Relaxed structures from a DFT study of interstitial O near the interface of amorphous HfO2 on amorphous Al2O3

They can include metastable forms and reference structures, such as a clean host or a free molecule. Learned potentials proposed many of the starting structures, and made any amorphous part.

A periodic cell (Al52Hf40O158), relaxed in r2SCAN:
250
Lattice="11 0 0 0 11 0 0 0 23.3476" pbc="T T T"
Al 7.861 5.736 0.022
Al 3.362 7.159 0.024
O 0.814 4.527 0.123
Hf 0.123 6.561 0.257
Hf 4.738 2.317 0.436
Hf 1.249 9.516 0.35
O 2.467 0.181 0.53
O 9.729 3.086 0.5
O 3.803 5.447 0.511
O 7.193 7.259 0.655
Hf 8.231 1.844 0.832
Hf 4.571 9.987 0.962
O 10.114 8.242 1.147
Hf 8.125 8.95 1.107
O 1.808 7.603 1.161
O 4.487 7.826 1.312
O 8.653 10.981 1.487
O 7.573 4.963 1.615
O 1.036 1.946 1.678
Hf 5.429 5.814 1.822
O 6.365 9.835 1.799
O 4.446 1.183 2.016
O 5.127 3.768 1.956
O 10.278 5.674 2.009
Hf 0.122 3.781 2.146
O 0.933 9.849 2.361
O 7.118 1.765 2.633
O 3.489 9.939 2.633
Hf 2.397 0.729 2.762
O 1.695 4.395 3.044
Hf 2.959 7.994 3.063
Hf 10.723 8.3 3.149
O 8.481 9.024 3.176
O 3.956 6.273 3.303
Hf 8.47 5.253 3.375
Hf 7.418 10.889 3.384
O 9.59 3.475 3.522
O 6.633 6.458 3.483
Hf 5.32 2.63 3.667
O 1.252 7.155 3.693
O 3.512 1.828 4.149
O 9.461 6.952 4.187
O 7.122 3.96 4.343
O 1.293 0.855 4.442
O 8.998 0.541 4.49
O 4.532 4.224 4.616
Hf 2.629 5.175 4.602
Hf 7.481 7.925 4.731
O 6.388 9.744 4.734
O 3.247 8.542 4.941
Hf 8.415 2.493 5.047
O 10.817 9.138 4.968
O 6.478 1.547 5.148
Hf 10.804 0.091 5.475
O 1.935 3.524 5.576
Hf 5.721 5.549 5.651
O 7.76 6.037 5.743
O 5.784 7.585 5.873
O 1.331 6.053 6.05
Hf 4.657 9.281 6.035
O 4.201 0.26 6.075
Hf 2.656 1.631 6.118
O 10.059 5.078 6.113
Hf 10.53 7.182 6.098
O 10.301 2.074 6.171
O 8.611 8.593 6.214
O 3.816 5.9 6.438
O 1.431 0.017 6.835
O 8.106 3.162 6.9
O 4.359 2.81 7.013
Hf 0.651 4.14 7.006
Hf 5.668 1.233 7.205
O 0.923 8.204 7.322
O 9.915 10.61 7.392
O 7.75 0.815 7.505
O 6.272 4.991 7.525
Hf 8.425 5.095 7.478
Hf 7.932 9.828 7.566
Hf 2.562 6.952 7.658
O 5.894 10.119 7.689
O 1.588 2.433 7.831
O 3.699 8.699 7.839
O 9.591 6.913 7.858
Hf 9.451 1.786 8.069
O 10.068 3.811 8.398
O 1.496 5.346 8.414
Hf 0.644 9.935 8.366
O 3.817 0.779 8.628
Hf 4.9 3.992 8.661
O 5.99 2.304 8.971
O 4.112 5.879 9.3
O 10.975 0.807 9.37
O 8.382 9.246 9.363
Hf 4.249 9.946 9.429
O 8.364 5.476 9.529
Hf 2.191 1.661 9.612
O 3.177 3.508 9.694
O 2.106 10.339 9.761
Hf 9.425 7.335 9.858
O 10.993 8.663 9.904
O 8.876 2.187 9.979
O 2.265 7.317 9.953
O 5.762 8.464 9.999
Hf 2.185 5.229 10.303
O 5.803 10.938 10.426
O 0.785 3.761 10.508
Hf 9.595 4.058 10.487
O 5.607 3.96 10.784
Hf 4.489 7.16 10.85
Hf 5.599 1.868 10.984
O 10.536 6.043 10.981
Hf 7.214 9.604 11.047
O 3.699 1.465 11.25
Hf 10.114 0.874 11.295
O 3.624 8.977 11.273
Hf 1.498 8.917 11.364
O 8.371 7.87 11.485
O 1.253 1.436 11.58
O 8.144 0.328 11.73
O 8.237 4.406 11.987
Al 6.527 4.803 11.964
O 3.215 5.957 12.046
O 6.126 6.532 11.971
O 10.163 2.726 12.125
O 10.89 10.11 12.061
Al 0.874 3.165 12.18
Al 2.706 1.199 12.724
Al 10.742 6.263 12.745
O 6.324 2.006 12.842
O 1.094 7.455 12.832
O 0.664 4.772 13.029
Al 7.469 7.33 12.957
O 6.834 9.096 12.986
O 2.055 10.392 13.117
O 2.25 2.922 13.314
Al 7.977 1.31 13.35
O 9.062 6.3 13.52
O 9.731 0.721 13.63
O 4.126 0.618 13.731
O 6.588 4.719 13.749
Al 2.694 6.617 13.653
Al 0.26 10.651 13.809
Al 8.353 4.539 13.892
O 3.458 8.18 14.107
Al 3.448 9.977 14.22
O 8.555 2.809 14.278
Al 5.493 1.409 14.519
O 7.01 0.404 14.577
Al 1.493 4.033 14.606
O 4.3 5.955 14.603
O 0.844 1.198 14.742
O 6.759 7.359 14.741
Al 6.83 9.649 14.679
Al 10.171 2.1 14.804
Al 5.406 4.696 14.996
O 1.807 5.796 15.054
Al 4.902 7.593 15.105
O 10.788 3.793 15.233
O 10.781 9.66 15.185
O 5.153 2.998 15.267
O 5.131 9.483 15.281
O 8.214 9.189 15.688
O 2.846 10.64 15.747
O 8.338 5.227 15.783
Al 8.226 7.288 15.898
Al 2.11 1.264 15.987
O 2.304 3.14 15.972
O 10.002 7.051 16.141
O 9.703 1.25 16.279
Al 10.072 4.984 16.396
Al 9.277 10.489 16.376
O 5.084 0.927 16.485
Al 10.993 8.484 16.467
O 5.845 4.933 16.764
Al 1.816 6.149 16.772
Al 4.317 10.373 16.833
O 4.738 7.405 16.89
Al 5.375 2.56 17.033
O 1.569 7.873 17.132
Al 7.552 4.531 17.304
O 7.084 2.774 17.413
Al 8.659 1.907 17.539
O 0.398 5.406 17.482
O 7.51 7.25 17.541
O 8.075 0.159 17.633
O 9.326 3.805 17.612
O 10.339 9.724 17.628
O 2.45 1.462 17.701
Al 2.587 3.296 17.743
O 3.042 5.282 17.679
Al 4.703 5.823 17.776
O 5.625 9.727 17.945
Al 5.981 8.017 18.094
O 3.063 10.051 18.168
O 4.319 3.174 18.345
Al 2.195 8.643 18.633
Al 7.021 10.418 18.755
O 1.28 3.531 18.971
O 7.849 5.134 18.986
Al 2.74 0.478 19.244
O 9.205 1.992 19.224
Al 0.38 5.03 19.215
O 5.429 6.674 19.175
Al 10.739 10.394 19.226
Al 8.12 6.902 19.285
O 7.413 8.831 19.461
O 0.919 0.627 19.6
Al 8.882 3.772 19.559
O 9.794 7.054 19.596
O 0.792 9.036 19.639
O 3.166 7.938 19.904
O 1.241 6.346 19.954
O 6.756 0.502 20.144
O 2.885 1.997 20.238
Al 1.145 2.28 20.226
Al 4.14 3.281 20.253
O 5.549 4.403 20.366
O 9.46 10.683 20.386
O 10.324 4.302 20.475
Al 0.119 7.652 20.488
O 3.847 10.643 20.528
Al 8.33 1.301 20.605
Al 2.823 6.347 20.79
O 7.98 3.091 20.959
Al 5.795 6.046 20.975
O 7.345 6.949 20.993
O 3.067 4.558 21.053
Al 7.256 8.682 21.246
Al 4.04 8.907 21.153
Al 5.309 0.373 21.281
O 5.128 2.251 21.416
O 5.706 9.39 21.61
Al 6.458 3.521 21.677
O 4.398 6.976 21.708
O 0.531 2.454 21.886
Al 9.604 10.581 22.14
O 0.173 8.157 22.191
O 8.56 0.979 22.342
Al 10.411 3.894 22.348
O 2.004 6.36 22.401
O 8.433 9.274 22.432
O 6.448 5.13 22.513
O 9.514 5.554 22.708
O 3.164 8.97 22.773
Al 2.572 4.568 22.852
O 0.139 10.975 22.876
O 5.204 0.421 23.053
O 2.866 2.811 23.207
Al 1.393 1.57 23.286
O 6.684 2.71 23.316

A periodic cell (Al104Hf80O317, charge +2), relaxed in HSE06:
501
Lattice="11 11 0 -11 11 0 0 0 23.3476" pbc="T T T"
Al -3.192 5.728 0.005
Al -3.183 16.719 0.033
O 0.777 4.478 0.137
Al 3.308 18.157 0.088
O 0.771 15.527 0.15
Hf 0.078 6.529 0.262
Hf 1.202 9.493 0.325
Hf 0.053 17.552 0.272
Hf -6.305 13.297 0.449
Hf 4.682 13.295 0.446
Hf 1.181 20.496 0.358
O -1.341 3.07 0.55
O 3.782 5.4 0.472
O -8.594 11.147 0.524
O 2.416 11.168 0.504
O -1.32 14.078 0.504
O 3.782 16.448 0.525
O -3.816 7.279 0.573
O 7.164 7.243 0.652
Hf -2.842 12.863 0.81
Hf 8.138 12.861 0.832
Hf 4.524 9.972 0.937
Hf -6.475 10.01 1.049
O 1.765 7.578 1.117
O -0.926 8.22 1.144
Hf 8.062 8.943 1.072
Hf -2.907 8.954 1.078
O -0.94 19.239 1.15
O 1.76 18.613 1.181
O 4.434 7.788 1.29
O -6.569 7.814 1.386
O -2.412 10.997 1.448
O 8.59 10.995 1.433
O 0.998 1.941 1.635
O -3.544 4.981 1.592
O -3.533 15.942 1.607
O 1.006 12.942 1.676
Hf 5.346 5.799 1.85
O -4.671 9.796 1.834
O 6.317 9.823 1.781
Hf -5.668 5.796 1.91
O -0.811 5.611 1.991
O -6.634 12.113 1.982
O 4.386 12.141 2.002
O -5.959 14.723 1.959
O 5.047 14.743 1.973
O -0.822 16.629 2.006
Hf 0.084 3.752 2.172
Hf 0.075 14.769 2.162
O 0.893 9.849 2.326
O 0.846 20.891 2.341
O 3.432 9.91 2.594
O -3.976 12.743 2.594
O 7.029 12.748 2.607
O -7.6 9.928 2.688
Hf -8.676 11.728 2.743
Hf 2.351 11.707 2.742
Hf 2.894 7.98 3.037
O 1.637 4.402 3.07
O 1.624 15.424 3.074
Hf 2.878 18.987 3.114
Hf -0.345 8.364 3.152
O -2.541 9.04 3.158
O 8.435 9.044 3.156
Hf -0.373 19.384 3.161
Hf -2.567 5.255 3.334
O 3.883 6.252 3.283
Hf -2.577 16.255 3.347
O 3.878 17.257 3.347
Hf -3.606 10.892 3.377
Hf 7.377 10.883 3.373
O -1.459 3.477 3.537
O -4.403 6.456 3.497
O -1.459 14.478 3.536
O -4.414 17.446 3.492
O 1.169 7.203 3.662
Hf -5.705 13.628 3.685
Hf 5.281 13.61 3.678
O 1.135 18.234 3.708
O -7.518 12.823 4.122
O 3.475 12.811 4.138
O -1.583 6.956 4.166
O -1.594 17.967 4.175
O -3.907 3.958 4.333
O -3.91 14.949 4.344
O 1.26 11.84 4.431
O -9.752 11.88 4.435
O -2.027 11.572 4.474
O 8.959 11.568 4.47
Hf 2.613 5.153 4.619
O -6.481 15.232 4.611
O 4.522 15.213 4.625
Hf 2.614 16.117 4.64
Hf -3.536 7.927 4.731
Hf 7.455 7.92 4.73
O -4.626 9.745 4.731
O 6.349 9.737 4.708
O 3.237 8.521 4.91
O -7.783 8.496 4.99
O -0.238 9.164 4.977
O -0.256 20.176 4.989
O -4.534 12.547 5.148
O 6.453 12.546 5.147
Hf -2.605 13.508 5.071
Hf 8.38 13.507 5.06
Hf -0.233 11.114 5.482
Hf 10.759 11.123 5.485
O 1.909 3.512 5.576
O 1.892 14.489 5.586
Hf -5.282 5.548 5.654
O -3.252 6.039 5.748
Hf -5.286 16.548 5.656
O -3.253 17.028 5.742
O -5.235 7.579 5.861
O 5.766 7.577 5.868
O 1.309 6.058 6.029
Hf -6.351 9.277 6.031
Hf 4.636 9.267 6.011
O 1.329 17.041 6.045
O -0.953 5.084 6.134
Hf -0.5 7.178 6.085
O 4.178 11.249 6.085
O -6.816 11.259 6.069
Hf -8.37 12.621 6.08
Hf 2.628 12.612 6.1
O -0.941 16.084 6.143
Hf -0.473 18.173 6.079
O -0.728 2.083 6.189
O -2.42 8.597 6.22
O 8.56 8.599 6.219
O -0.722 13.076 6.195
O 3.801 5.877 6.449
O 3.814 16.852 6.472
O -9.59 11.018 6.812
O 1.407 11.02 6.821
O -2.907 3.165 6.917
O -2.894 14.174 6.926
Hf 0.628 4.115 7.007
O -6.65 13.811 6.998
O 4.343 13.798 7.01
Hf 0.637 15.12 7.036
Hf -5.355 12.231 7.197
Hf 5.643 12.223 7.202
O 0.888 8.21 7.304
O 0.912 19.202 7.306
O -1.107 10.627 7.408
O 9.895 10.623 7.4
O -4.725 5 7.525
Hf -2.579 5.103 7.489
O -3.278 11.819 7.522
O 7.72 11.811 7.519
O -4.727 16.008 7.533
Hf -2.573 16.112 7.493
Hf 2.516 6.959 7.637
Hf -3.076 9.832 7.577
Hf 7.925 9.824 7.585
Hf 2.548 17.957 7.645
O -5.117 10.104 7.677
O 5.881 10.095 7.679
O 1.602 2.412 7.82
O -7.289 8.684 7.844
O 3.692 8.681 7.822
O 1.607 13.416 7.844
O -1.427 6.917 7.86
O -1.414 17.928 7.854
Hf -1.589 1.799 8.088
Hf -1.581 12.801 8.1
Hf 0.641 20.936 8.347
O -0.944 3.807 8.419
O 1.535 5.296 8.37
Hf 0.633 9.945 8.352
O -0.929 14.805 8.434
O 1.518 16.331 8.403
O -7.119 11.768 8.636
Hf -6.128 15.025 8.626
Hf 4.881 15.02 8.632
O 3.881 11.765 8.668
O 5.996 13.347 8.939
O -5.007 13.361 8.935
O 4.127 5.891 9.323
O 4.139 16.886 9.326
O -0.016 0.803 9.357
O -2.632 9.235 9.37
O 8.399 9.239 9.376
Hf -6.705 9.918 9.42
Hf 4.296 9.899 9.404
O -0.007 11.811 9.374
O -2.635 5.475 9.543
O -2.613 16.483 9.545
Hf -8.759 12.639 9.577
Hf 2.236 12.644 9.611
O 3.178 3.503 9.691
O -8.872 10.333 9.726
O 2.123 10.329 9.731
O 3.184 14.508 9.687
Hf -1.603 7.34 9.858
O 2.148 7.291 9.862
O -0.042 8.705 9.903
Hf -1.571 18.331 9.865
O 2.228 18.305 9.914
O -0.004 19.687 9.91
O -2.124 2.187 10.006
O 5.814 8.444 10.014
O -5.204 8.459 10.033
O -2.125 13.188 10.014
Hf 2.188 5.246 10.272
Hf 2.207 16.238 10.29
O -5.125 10.949 10.406
O 5.855 10.928 10.429
O 0.748 3.842 10.546
Hf -1.425 4.067 10.523
Hf -1.412 15.065 10.54
O 0.778 14.841 10.587
O -5.38 14.984 10.815
O 5.626 14.97 10.809
Hf -6.448 7.132 10.876
Hf 4.594 7.108 10.872
Hf -5.372 12.895 10.882
Hf 5.616 12.88 10.886
O -0.522 6.078 11.013
O -0.493 17.068 11.035
Hf -3.747 9.617 11.079
Hf 7.261 9.604 11.07
O -7.367 8.947 11.225
O 3.628 8.901 11.184
O -7.255 12.46 11.212
O 3.729 12.5 11.243
Hf -0.794 0.847 11.275
Hf 1.511 8.878 11.286
Hf -0.786 11.857 11.303
Hf 1.529 19.878 11.32
O 1.301 1.465 11.537
O -2.637 7.878 11.507
O -2.621 18.87 11.496
O 1.3 12.479 11.579
O -2.732 11.272 11.785
O 8.269 11.268 11.768
O 3.199 6 11.99
O -4.859 6.482 12.045
O 3.208 16.981 12.022
O -0.823 2.685 12.133
O -2.747 4.447 12.076
Al -4.486 4.739 12.073
O 6.161 6.477 12.05
O 0.021 10.131 12.102
O -0.822 13.709 12.131
O -2.745 15.439 12.079
Al -4.477 15.728 12.088
O 0.016 21.136 12.101
Al 0.873 3.182 12.18
Al 0.878 14.2 12.24
Al -8.248 12.23 12.679
Al 2.754 12.237 12.727
O -4.501 13.083 12.71
O 6.502 13.07 12.707
Al -0.285 6.314 12.753
O 1.097 7.479 12.8
Al -0.256 17.287 12.784
O 1.115 18.467 12.836
Al -3.53 7.336 12.977
O -4.186 9.095 13.01
O 6.848 9.087 13.002
Al -3.494 18.324 12.976
O 0.621 4.812 13.053
O 0.642 15.795 13.134
O -8.843 10.487 13.234
O 2.157 10.505 13.239
O 2.272 2.967 13.266
Al -2.85 12.329 13.341
Al 8.136 12.307 13.333
O 2.25 13.932 13.367
O -1.945 6.367 13.6
Al 2.705 6.699 13.571
O 4.282 11.673 13.634
O -1.934 17.351 13.585
Al 2.721 17.648 13.629
O -6.751 11.7 13.656
O -1.149 11.732 13.696
O 9.809 11.694 13.727
O -4.432 4.561 13.872
Al -10.636 10.681 13.854
Al 0.371 10.676 13.87
O -4.426 15.573 13.886
Al -2.639 4.527 13.968
O -7.454 8.225 14.033
O 3.558 8.235 13.972
Al -2.63 15.54 13.995
Al 5.664 12.545 14.2
Al -5.342 12.556 14.201
O -2.363 2.796 14.306
Al -7.41 10.067 14.29
Al 3.61 10.059 14.252
O -2.345 13.808 14.315
Al 1.513 4.216 14.543
O 4.365 5.872 14.487
O -3.963 11.466 14.534
O 7.035 11.456 14.542
O 4.377 16.856 14.507
O 6.759 7.328 14.749
Al -4.161 9.701 14.677
Al 6.849 9.686 14.67
Al 1.533 15.125 14.688
O 0.909 1.279 14.753
O -4.255 7.321 14.753
Al -0.756 2.124 14.866
O 0.892 12.209 14.896
Al -0.748 13.124 14.918
O 1.916 5.966 15.021
Al -6.111 7.519 15.025
Al 4.898 7.536 14.981
Al -5.649 15.59 15.137
Al 5.373 15.581 15.147
O 1.959 16.884 15.09
O -0.143 9.624 15.209
O -0.119 20.675 15.239
O -0.148 3.828 15.301
O -5.825 9.541 15.338
O 5.186 9.492 15.298
O -5.771 13.772 15.431
O -0.141 14.818 15.376
O 5.292 13.747 15.468
O -2.743 9.166 15.608
O 8.247 9.196 15.64
O 2.473 3.413 15.794
O -2.559 5.189 15.791
O 3.149 10.876 15.777
O -7.872 10.962 15.809
Al -8.702 12.571 15.779
O -2.554 16.215 15.812
Al -2.762 7.289 15.852
Al -2.771 18.303 15.88
Al 2.226 12.383 16.021
O 2.443 14.226 15.978
O -0.994 18.089 16.198
O -1.243 1.248 16.347
O -0.983 7.035 16.254
Al -1.649 10.422 16.337
Al 9.371 10.438 16.33
O -1.302 12.214 16.33
Al -0.728 5.165 16.402
Al -0.717 16.207 16.449
Al 0.069 8.445 16.498
Al 0.085 19.453 16.507
O 4.232 7.313 16.648
Al 2.478 6.354 16.719
O -6.701 7.348 16.692
Al 2.333 17.309 16.826
O -5.162 15.883 16.879
O 5.866 15.882 16.88
Al 4.349 10.309 17.009
Al -6.614 10.374 17.012
O 1.6 7.869 17.19
Al -5.438 13.418 17.209
Al 5.59 13.352 17.235
O 1.667 18.99 17.207
Al -3.375 4.707 17.313
O 0.858 5.296 17.292
Al -3.373 15.715 17.333
O -5.616 11.733 17.421
O -3.694 13.889 17.358
O 0.774 16.557 17.355
O -3.628 7.175 17.456
O 5.442 11.65 17.489
O -8.787 12.88 17.49
O 7.338 13.866 17.49
O -3.66 18.152 17.46
Al 2.047 3.743 17.554
O -0.641 9.683 17.626
O -2.956 11.008 17.582
Al -2.437 12.686 17.554
Al 8.661 12.707 17.604
O -0.672 20.652 17.629
O 8.108 11.057 17.667
O 2.558 12.564 17.727
Al -5.38 7.637 17.805
Al 5.585 7.572 17.785
Al 2.586 14.401 17.766
O 3.206 5.156 17.866
O 3.223 16.178 17.901
O -1.399 4.42 17.954
O 5.49 9.283 17.976
O -1.34 15.45 17.974
O -5.508 9.351 18.067
O 2.937 10.071 18.176
O -8.085 10.243 18.271
O 4.455 14.16 18.412
Al 4.9 4.923 18.457
O -6.465 14.123 18.505
Al 4.92 15.983 18.458
Al 6.768 10.363 18.584
Al 2.105 8.662 18.693
Al -4.134 10.318 18.651
Al -8.811 11.747 18.734
Al 2.121 19.752 18.746
O 1.215 14.549 18.932
O 1.044 3.541 19.037
Al 0.079 5.13 19.041
O -3.403 5.189 19.049
Al 0.226 16.048 19.014
O 5.274 6.542 19.143
O -1.813 13.104 19.122
O -3.348 16.176 19.067
O -1.671 2.106 19.23
O -5.682 6.601 19.163
Al -2.944 7.025 19.216
Al -0.302 10.389 19.223
Al 2.687 11.518 19.23
Al -2.99 18.058 19.246
Al -0.454 21.325 19.23
O 0.566 0.774 19.344
O -3.27 8.914 19.429
O 7.595 8.962 19.427
O -1.207 6.779 19.48
O 0.866 11.649 19.506
O -1.288 18.047 19.541
Al -2.288 3.904 19.582
Al -2.14 14.902 19.583
O 0.662 8.986 19.678
O 0.688 20.09 19.734
O 1.139 6.239 19.942
O 3.05 7.913 19.935
O 1.135 17.319 19.947
Al 0.118 2.421 20.037
O -7.921 8.01 19.995
O 6.664 11.444 20.088
O -4.211 11.466 20.085
O -8.054 12.646 20.094
Al 1.003 13.315 20.184
O 2.752 12.998 20.275
Al -6.928 14.172 20.304
O -5.595 15.447 20.318
O 5.332 15.465 20.268
O -1.511 10.832 20.4
O 9.397 10.803 20.438
Al 3.959 14.232 20.392
Al 0.043 7.543 20.468
O 3.763 10.645 20.513
Al -2.662 12.338 20.516
Al 8.2 12.261 20.548
O -0.679 15.27 20.544
Al 0.023 18.608 20.486
O -0.812 4.126 20.568
Al 2.734 6.264 20.738
O 7.703 13.998 20.712
O -7.1 10.746 20.804
Al 2.698 17.335 20.789
Al -5.214 6.11 20.945
O -3.695 7.041 20.92
O -3.116 14.086 20.861
O -3.762 18.076 20.932
O 2.999 4.443 21.032
Al 5.762 6.112 20.97
Al -3.675 8.768 21.139
Al 7.232 8.812 21.14
Al 3.972 8.887 21.127
O -8.135 11.647 21.092
O 2.972 15.558 21.116
Al -6.931 8.767 21.263
Al 5.247 11.323 21.253
O -5.284 9.424 21.403
Al -5.47 11.362 21.368
O -5.901 13.23 21.426
O 5.036 13.268 21.43
O 5.637 9.402 21.545
Al -4.578 14.536 21.647
Al 6.353 14.501 21.638
O 4.329 6.947 21.682
O -6.618 6.974 21.72
O 0.39 2.368 21.842
O 0.484 13.416 21.898
Al -1.458 10.677 22.147
O 0.082 8.046 22.165
Al 9.504 10.677 22.196
O 0.11 19.103 22.199
O -4.508 5.124 22.333
O -2.541 12.045 22.301
O 8.464 12.087 22.308
Al -0.624 3.856 22.426
O 1.965 6.288 22.378
O -2.6 9.346 22.413
O 8.352 9.349 22.423
Al -0.604 14.886 22.353
O -4.529 16.151 22.395
O 1.974 17.374 22.437
O -1.534 5.512 22.714
O -1.534 16.55 22.727
Al 2.524 4.52 22.831
O -7.81 8.963 22.831
O 3.121 8.951 22.759
O -10.929 10.959 22.89
O 0.081 10.953 22.89
Al 2.516 15.581 22.897
O 5.166 11.416 23.028
O -5.69 11.389 23.111
Al 1.322 1.527 23.232
O -8.176 13.754 23.152
O 2.827 13.819 23.224
Al 3.32 7.12 23.331
Al 1.352 12.565 23.281
O -4.384 13.766 23.294
O 6.608 13.761 23.288
